| Compound | Space group | Case | Method | Remark | Energy of formation [eV] |
|---|---|---|---|---|---|
| Ga8As5Sb3 | Pmm2 | neutral Sb vacancy (site 1 of 2), 32-atom cell, from the pure elements | r2SCAN+D3(BJ) | - | 3.1 |
| In<sub>3</sub>PAsSb | Pmm2 | Sb<sub>As</sub><sup>0</sup> (site 1 of 2), 24-atom host supercell, chemical potentials taken from the elemental phases | HSE06 | doubtful: it includes the strain energy of another functional's geometry | 0.4 |
| Mg<sub>2</sub>Hf<sub>2</sub>Zr | I4/mmm | Va<sub>Zr</sub><sup>0</sup>, 25-atom host supercell, chemical potentials taken from the elemental phases | PBEsol | - | 2.7 |
| AuPd₂Te₆ | P3̄1m | neutral Pd antisite on the Te site, 27-atom supercell, elemental reference states | PET-OMAD-S (machine-learned potential) | - | 0.3 |
| AgS<sub>2</sub> | P2/c | Va<sub>S</sub><sup>0</sup> (site 2 of 2), S-rich limit, 24-atom supercell | PBEsol | - | 1.2 |
| SrCdSbBr | R-3m | Cd<sub>i</sub><sup>0</sup>, 32-atom host supercell, chemical potentials taken from the elemental phases | r2SCAN+D3(BJ) | - | 1.7 |
| Pt3Ag2 | P1 | neutral Ag vacancy (site 3 of 4), 30-atom cell, Pt-rich | r2SCAN | - | 1.1 |
| TiAlTa<sub>2</sub>C<sub>4</sub> | P2/m | Ta<sub>Ti</sub><sup>0</sup>, 32-atom host supercell, chemical potentials taken from the elemental phases | r2SCAN+rVV10 | doubtful | 0.7 |
| Au<sub>4</sub>ZnGe | Fddd | Va<sub>Ge</sub><sup>0</sup>, 36-atom host supercell, chemical potentials taken from the elemental phases | PET-OMat-S (machine-learned potential) | doubtful: it relaxed to a cell whose proportions differ from the given one's by over 8% | 0.5 |
| ordered CdSe<sub>0.125</sub>Te<sub>0.875</sub> | R3m | Va<sub>Te</sub><sup>0</sup> (site 7 of 7), 48-atom host supercell, chemical potentials taken from the elemental phases | LDA | doubtful: it includes the strain energy of another functional's geometry | 3.2 |
| Zr<sub>7</sub>C<sub>2</sub>N<sub>5</sub> | P-1 | H<sub>i</sub><sup>0</sup>, 28-atom host supercell, chemical potentials taken from the elemental phases | r2SCAN | - | 1.4 |
| V<sub>2</sub>CdBr<sub>6</sub> | - | Va<sub>Br</sub><sup>0</sup> (next to 1 Cd and 2 V) in a sheet, 27-atom host supercell, chemical potentials taken from the elemental phases | LDA | not the ground state; doubtful: it includes the strain energy of another functional's geometry | 3.4 |
| Ta<sub>3</sub>W<sub>2</sub>N<sub>5</sub> | P-6m2 | Va<sub>N</sub><sup>0</sup> (site 3 of 3), 40-atom host supercell, chemical potentials taken from the elemental phases | PET-OMAD-S (machine-learned potential) | - | 3.7 |
| HfNbNiSi<sub>2</sub> | C2/m | Va<sub>Hf</sub><sup>0</sup>, 30-atom host supercell, chemical potentials taken from the elemental phases | PBEsol | - | 3.7 |
| MgBeSe<sub>2</sub> | Cm | Va<sub>Se</sub><sup>0</sup> (next to 2 Be), 48-atom host supercell, chemical potentials taken from the elemental phases | AM05 | doubtful: it includes the strain energy of another functional's geometry | 3.9 |
| Ti3CS | Cmcm | neutral O interstitial, 30-atom cell, from the pure elements | r2SCAN+D3(BJ)-ATM | - | -3.3 |
| Pd<sub>3</sub>Cu<sub>5</sub> | Cmmm | Va<sub>Cu</sub><sup>0</sup> (site 3 of 3), Pd-rich limit, 32-atom supercell | WC | doubtful: it includes the strain energy of another functional's geometry | 1.5 |
| ordered Sn<sub>0.25</sub>Si<sub>0.75</sub> | P1 | Va<sub>Si</sub><sup>0</sup> (site 5 of 6), Si-rich limit, 32-atom supercell | mBEEF | doubtful: it includes the strain energy of another functional's geometry | 2.8 |
| BaPt<sub>4</sub>In | F-43m | In<sub>Pt</sub><sup>0</sup>, 24-atom host supercell, chemical potentials taken from the elemental phases | rev-vdW-DF2 | - | 0.3 |
| LaRhSi<sub>2</sub> | P2<sub>1</sub>/m | Rh<sub>Si</sub><sup>0</sup> (3-fold site), 32-atom host supercell, chemical potentials taken from the elemental phases | PET-MAD-S 1.6 (machine-learned potential) | - | -0.1 |
| La<sub>3</sub>N<sub>2</sub>S | P-3m1 | Va<sub>N</sub><sup>0</sup>, 24-atom host supercell, chemical potentials taken from the elemental phases | LDA | doubtful: it includes the strain energy of another functional's geometry | 3.8 |
| V6PtIn | Pm-3 | neutral Pt-on-In antisite, 32-atom cell, from the pure elements | vdW-DF | doubtful: it includes the strain energy of another functional's geometry | -2.9 |
| Mg5CuZn4 | P4/mmm | neutral Mg-on-Zn antisite (14-fold site), 40-atom cell, from the pure elements | PBEsol | - | 0.3 |
| Ge<sub>11</sub>Si | P31m | Va<sub>Ge</sub><sup>0</sup> (site 2 of 5), Ge-rich limit, 72-atom supercell | MACE-MPA-0 (machine-learned potential) | - | 2.1 |
| Hf2Zr2N3 | R3m | neutral N vacancy (next to 3 Hf and 3 Zr), 28-atom cell, from the pure elements | r2SCAN | - | 3.7 |
| FeTa<sub>2</sub>O<sub>6</sub> | C2/m | Va<sub>Ta</sub><sup>0</sup>, 36-atom host supercell, chemical potentials taken from the elemental phases | r2SCAN | doubtful: it includes the strain energy of another functional's geometry | 8.7 |
| ScPbIO<sub>6</sub> | P312 | Va<sub>O</sub><sup>0</sup>, 27-atom host supercell, chemical potentials taken from the elemental phases | optB88-vdW | doubtful: it includes the strain energy of another functional's geometry | 1.0 |
| YFe<sub>4</sub>Ni<sub>8</sub> | C2/m | Va<sub>Ni</sub><sup>0</sup> (14-fold site), 26-atom host supercell, chemical potentials taken from the elemental phases | r2SCAN | - | 1.7 |
| ZnTiF<sub>6</sub> | Fm-3m | Zn<sub>Ti</sub><sup>0</sup>, 32-atom host supercell, chemical potentials taken from the elemental phases | LDA | doubtful: a reported test of magnetic order or of stability may not show what is said of it | 12.1 |
| Zr<sub>2</sub>VS<sub>4</sub>Te<sub>2</sub> | Cm | Li<sub>i</sub><sup>0</sup>, 27-atom host supercell, chemical potentials taken from the elemental phases | r2SCAN | doubtful: it includes the strain energy of another functional's geometry | -2.4 |
| LaPdGaN | P4/nmm | Ga<sub>Pd</sub><sup>0</sup>, 32-atom host supercell, chemical potentials taken from the elemental phases | PBEsol | - | 0.6 |
| LiLa<sub>3</sub>Ti<sub>4</sub>O<sub>12</sub> | Cm | Va<sub>La</sub><sup>0</sup> (11-fold site), 40-atom host supercell, chemical potentials taken from the elemental phases | r2SCAN+rVV10 | - | 4.5 |